Compound, System, Theory, Remark, Result
amorphous HfO₂ with 6.7 OH/nm², "reaction [C4H9S]* + MoCl5 → Cl* + [C4H9S]MoCl4 at a full inhibitor layer of butanethiol (bound by BuSH + OH* → C4H9S* + H2O; 3.3 per nm²), 1.19 nm² slab cell, gas phase at 10 Pa", transition-state theory on optB88-vdW//r²SCAN+rVV10, not checked against measurements; an unconfirmed saddle; one patch of a glass that a learned potential made; with estimated vibrations, Arrhenius activation energy of the reaction from the adsorbed state (400 °C) 0.49 eV; log10 of the rate constant of the reaction from the adsorbed state in s⁻¹ (400 °C) 9.6; log10 of the reaction probability per collision (400 °C) 0.0
bare TiN(100), "reaction [C4H9O3P]H* + Ru(EtCp)2 → [C4H9O3P]Ru(EtCp)* + EtCpH (Ru(EtCp)2 = bis(ethylcyclopentadienyl)ruthenium) at a full inhibitor layer of butylphosphonic acid (bound by BuPO3H2 → PC4H10O3* + ½ H2; 5.6 per nm²), less one molecule per cell,, 1.78 nm² cell, gas at 10 Pa", transition-state theory on optB88-vdW//r²SCAN+rVV10, "not checked against measurements; from a constrained structure, not a true saddle; with estimated vibrations", Arrhenius activation energy of the reaction from the adsorbed state (250 °C) 6.56 eV; log10 of the rate constant of the reaction from the adsorbed state in s⁻¹ (250 °C) -49.7; log10 of the reaction probability per collision (250 °C) -61.3